AlIrMnTa (F4̄3m), (1 1 0) surface plane, 6.4 Å slab / DFT-LDA (remark: doubtful) / surface energy: 2.9 J/m2